Computed values

compound	system	method	remark	result
reaction Rh(acac)(cod)* → Rh(cod)* + acac* on Rh(211) precovered with 7.9 O per nm²	1.78 nm² cell, acac: acetylacetonate, cod: 1,5-cyclooctadiene	optB88-vdW//rev-vdW-DF2	the same calculation in rev-vdW-DF2 missed its lab check on clean surfaces' barriers; the clean surface was searched harder than the layer; only an estimate, as no saddle converged; it binds differently on the clean surface	TS energy shift, covered minus clean surface, gas-referenced 1.73 eV
a-In–Ga–Zn–O with cation ratio In:Ga:Zn = 2:1:3	O atom (bonded to 2 In and 1 Ga; 2.26 Å from the defect) at an O vacancy (charge +2; the missing O was bonded to 1 In, 1 Ga and 2 Zn; nearest metals Zn at 2.1 Å, Zn at 2.3 Å, In at 2.4 Å, Ga at 2.4 Å and Zn at 3.3 Å)	HSE06 on r2SCAN geometries	such values missed their lab check; a learned potential made the glass	nuclear quadrupole coupling constant C_Q of ¹⁷O 3.88 MHz